DFT results

According to r2SCAN, Cu3PSe2S2 (space group Pmn21) has an electron effective mass for density of states calculations of 0.31 m0, an effective density of states for electrons at T = 300 K of 4.4e+18 per cm³, an E_CB2 − E_CB1 of 0.14 eV, an effective hole mass of 0.91 m0, a hole density-of-states effective mass of 1.5 m0 and an effective density of states in the valence band at 300 K of 4.8e+19 per cm³. According to r²SCAN+rVV10, rhombohedral Ca8SrSb6 (space group No. 148) has an electron effective mass for density of states calculations of 1.7 m0, an effective density of states for electrons at T = 300 K of 5.6e+19 per cm³, an E_CB2 − E_CB1 of 0.14 eV, an effective hole mass of 0.51 m0, a hole density-of-states effective mass of 0.73 m0 and an effective density of states in the valence band at 300 K of 1.6e+19 per cm³. According to r²SCAN+U, monoclinic Mn3Cu2O8 (space group No. 12) has an electron effective mass for density of states calculations of 1.8 m0, an effective density of states for electrons at T = 300 K of 5.8e+19 per cm³, a gap to the next-higher conduction band in the same spin channel of 1.01 eV, a separation between Ec↑ and Ec↓ of 1.64 eV, an effective hole mass of 7.2 m0 and a hole density-of-states effective mass of 9.4 m0. At the r²SCAN+rVV10 level, hexagonal barium oxide (space group No. 194) shows an electron effective mass for density of states calculations of 0.43 m0, an effective density of states for electrons at T = 300 K of 7e+18 per cm³, an E_CB2 − E_CB1 of 2.60 eV, an effective hole mass of 1.4 m0, a hole density-of-states effective mass of 3.6 m0 and an effective density of states in the valence band at 300 K of 1.7e+20 per cm³. At the r²SCAN+U level, O3-NaCrO2 (space group R-3m) shows an electron effective mass for density of states calculations of 3.1 m0, an effective density of states for electrons at T = 300 K of 1.4e+20 per cm³, a gap to the next-higher conduction band in the same spin channel of 0.00 eV, an effective hole mass of 3.8 m0, a hole density-of-states effective mass of 4.9 m0 and an effective density of states in the valence band at 300 K of 2.7e+20 per cm³. At the r2SCAN level, monoclinic ScSbO4 (space group No. 14) shows an electron effective mass for density of states calculations of 0.49 m0, an effective density of states for electrons at T = 300 K of 8.7e+18 per cm³, an E_CB2 − E_CB1 of 0.93 eV, an effective hole mass of 1.9 m0, a hole density-of-states effective mass of 1.9 m0 and an effective density of states in the valence band at 300 K of 6.5e+19 per cm³. According to r²SCAN+rVV10, tetragonal CdMgK2As2 (space group No. 115) has an electron effective mass for density of states calculations of 0.14 m0, an effective density of states for electrons at T = 300 K of 1.3e+18 per cm³, an E_CB2 − E_CB1 of 0.83 eV, an effective hole mass of 0.59 m0, a hole density-of-states effective mass of 2.8 m0 and an effective density of states in the valence band at 300 K of 1.1e+20 per cm³. At the r²SCAN+rVV10 level, monoclinic C2H4N4O3S (space group No. 14) shows an electron effective mass for density of states calculations of 1.6 m0, an effective density of states for electrons at T = 300 K of 5e+19 per cm³, an E_CB2 − E_CB1 of 0.27 eV, an effective hole mass of 3.3 m0, a hole density-of-states effective mass of 3.4 m0 and an effective density of states in the valence band at 300 K of 1.6e+20 per cm³.